{"formula": "CdAg5Al10", "sg": "Imm2", "case": "middle pair", "xc": "r2SCAN", "remark": "doubtful: the cells may differ in a second way, such as a distortion that only some of them made, so their differences needn't come from the stated change", "pair interaction energy E_int (negative values indicate attraction) [eV]": -0.044}
{"formula": "Sr4Zn3SF13", "sg": "P-62m, No. 189", "case": "middle one of the dopant pairs", "xc": "PBEsol", "remark": "doubtful: the cell's symmetry or starting geometry may have kept it from a lower structure", "pair interaction energy E_int (negative values indicate attraction) [eV]": 0.397}
{"formula": "K6Pt3Ge2C16N18", "sg": "P1, No. 1", "case": "two solute atoms far from each other", "xc": "r2SCAN", "pair interaction energy E_int (negative values indicate attraction) [eV]": -0.751}
{"formula": "Mg5NiRh5P", "sg": "C2/m", "case": "close pair", "xc": "PET-OMat-S (machine-learned potential)", "pair interaction energy E_int (negative values indicate attraction) [eV]": 0.105}
{"formula": "Cd6Hg2PS7", "sg": "Amm2", "case": "close pair", "xc": "r²SCAN+D3(BJ)-ATM", "remark": "doubtful: it includes the strain energy of another functional's geometry", "pair interaction energy E_int (negative values indicate attraction) [eV]": -0.246}
{"formula": "Cd9Al2Zn13O24", "sg": "Cm, No. 8", "case": "near configuration", "xc": "PET-OMat-S (machine-learned potential)", "remark": "doubtful: the cells may differ in a second way, such as a distortion that only some of them made, so their differences needn't come from the stated change", "pair interaction energy E_int (negative values indicate attraction) [eV]": 0.709}
{"formula": "GaPb7S4Te4", "sg": "Cm", "case": "close pair", "xc": "r2SCAN", "remark": "doubtful: it includes the strain energy of another functional's geometry", "pair interaction energy E_int (negative values indicate attraction) [eV]": -0.359}
{"formula": "NaGa5S9", "sg": "P1", "case": "middle pair", "xc": "HSE06", "remark": "doubtful: it includes the strain energy of another functional's geometry", "pair interaction energy E_int (negative values indicate attraction) [eV]": 0.302}
{"formula": "Mg2Ag4Ga2OF13", "sg": "Pm, No. 6", "case": "two solute atoms far from each other", "xc": "r2SCAN", "remark": "doubtful: the reference from which the result counts may be unsound", "pair interaction energy E_int (negative values indicate attraction) [eV]": 0.936}
{"formula": "Ta4BiS7", "sg": "C2/m", "case": "close pair", "xc": "TM", "remark": "doubtful: it includes the strain energy of another functional's geometry", "pair interaction energy E_int (negative values indicate attraction) [eV]": -0.065}
{"formula": "Ba6Cu3Al2Ga19", "sg": "P2, No. 3", "case": "two solute atoms far from each other", "xc": "r2SCAN", "pair interaction energy E_int (negative values indicate attraction) [eV]": 0.133}
{"formula": "AlZn7S5Te3", "sg": "P1, No. 1", "case": "two solute atoms far from each other", "xc": "r2SCAN", "remark": "doubtful: the reference from which the result counts may be unsound", "pair interaction energy E_int (negative values indicate attraction) [eV]": -0.002}
{"formula": "Ba2Pd4SbS7", "sg": "P1, No. 1", "case": "two solute atoms far from each other", "xc": "r2SCAN", "remark": "doubtful: the reference from which the result counts may be unsound", "pair interaction energy E_int (negative values indicate attraction) [eV]": -1.121}
{"formula": "In6ReSe7", "sg": "R3", "case": "close pair", "xc": "HSE06", "remark": "doubtful: it includes the strain energy of another functional's geometry", "pair interaction energy E_int (negative values indicate attraction) [eV]": -2.362}
{"formula": "Zr6PS9Te2", "case": "free-standing 2D crystal, middle one of the dopant pairs", "xc": "HSE06", "remark": "doubtful: it includes the strain energy of another functional's geometry", "pair interaction energy E_int (negative values indicate attraction) [eV]": -1.088}
{"formula": "Mn6Cu5AuGa6", "sg": "C2/m, No. 12", "case": "near configuration", "xc": "MACE-MPA-0 (machine-learned potential)", "pair interaction energy E_int (negative values indicate attraction) [eV]": -0.074}
{"formula": "Cs6Tl3Ti3Br16Cl2", "sg": "Cm, No. 8", "case": "near configuration", "xc": "PET-OMat-S (machine-learned potential)", "remark": "doubtful: the cells may differ in a second way, such as a distortion that only some of them made, so their differences needn't come from the stated change", "pair interaction energy E_int (negative values indicate attraction) [eV]": -0.131}
{"formula": "Ru2Zn11In", "sg": "Pmma, No. 51", "case": "middle one of the dopant pairs", "xc": "HSE06", "remark": "doubtful: it includes the strain energy of another functional's geometry", "pair interaction energy E_int (negative values indicate attraction) [eV]": -0.081}
{"formula": "Sc25Cd2N27", "sg": "I4/mmm", "case": "middle pair", "xc": "BEEF-vdW", "remark": "doubtful: it includes the strain energy of another functional's geometry", "pair interaction energy E_int (negative values indicate attraction) [eV]": 0.203}
{"formula": "In12Ga3Si2N13", "sg": "C2, No. 5", "case": "two solute atoms far from each other", "xc": "HSE06", "remark": "doubtful: it includes the strain energy of another functional's geometry", "pair interaction energy E_int (negative values indicate attraction) [eV]": -0.727}
{"formula": "Ti4Ta4C7N", "sg": "Fdd2", "case": "far pair", "xc": "PBEsol", "remark": "doubtful", "pair interaction energy E_int (negative values indicate attraction) [eV]": 0.107}
{"formula": "Cu4Hg2Sn2Te7I", "sg": "P1", "case": "middle pair", "xc": "LDA", "remark": "doubtful: it includes the strain energy of another functional's geometry", "pair interaction energy E_int (negative values indicate attraction) [eV]": -0.002}
{"formula": "SnPd7Te8", "sg": "P2/m", "case": "middle pair", "xc": "r2SCAN", "remark": "doubtful", "pair interaction energy E_int (negative values indicate attraction) [eV]": -0.218}
{"formula": "Y2Pd6PS7", "sg": "R3, No. 146", "case": "two solute atoms far from each other", "xc": "optB88-vdW", "remark": "doubtful: it includes the strain energy of another functional's geometry", "pair interaction energy E_int (negative values indicate attraction) [eV]": 0.004}
{"formula": "Nb8MoRh7", "sg": "I4mm, No. 107", "case": "middle one of the dopant pairs", "xc": "PET-OMat-S (machine-learned potential)", "remark": "doubtful: this method may have relaxed the cell to another structure than the given one", "pair interaction energy E_int (negative values indicate attraction) [eV]": -0.281}
{"formula": "Ge3Ga2Si31", "sg": "Fmm2, No. 42", "case": "middle one of the dopant pairs", "xc": "SevenNet-l3i5 (machine-learned potential)", "pair interaction energy E_int (negative values indicate attraction) [eV]": 0.072}
{"formula": "Ta7Nb7V7C12P2", "sg": "P1, No. 1", "case": "near configuration", "xc": "PET-OMat-S (machine-learned potential)", "pair interaction energy E_int (negative values indicate attraction) [eV]": -0.787}
{"formula": "Ni10Ag2ZnSb3", "sg": "Pmm2, No. 25", "case": "two solute atoms far from each other", "xc": "HSE06", "remark": "doubtful: it includes the strain energy of another functional's geometry", "pair interaction energy E_int (negative values indicate attraction) [eV]": -0.703}
{"formula": "Rh8PbGe5Si2", "sg": "P1", "case": "close pair", "xc": "PET-MAD-S 1.6 (machine-learned potential)", "remark": "doubtful: the cells may differ in a second way, such as a distortion that only some of them made, so their differences needn't come from the stated change", "pair interaction energy E_int (negative values indicate attraction) [eV]": 0.026}
{"formula": "NiSb7Te6", "sg": "P1, No. 1", "case": "middle one of the dopant pairs", "xc": "HSE06", "remark": "doubtful: it includes the strain energy of another functional's geometry", "pair interaction energy E_int (negative values indicate attraction) [eV]": -1.046}
{"formula": "Hf6Zn5CoN2", "sg": "R-3m, No. 166", "case": "two solute atoms far from each other", "xc": "PET-OMAD-S (machine-learned potential)", "pair interaction energy E_int (negative values indicate attraction) [eV]": -0.078}
{"formula": "LuTi7Co8", "sg": "Cmmm, No. 65", "case": "middle one of the dopant pairs", "xc": "SevenNet-l3i5 (machine-learned potential)", "pair interaction energy E_int (negative values indicate attraction) [eV]": -0.177}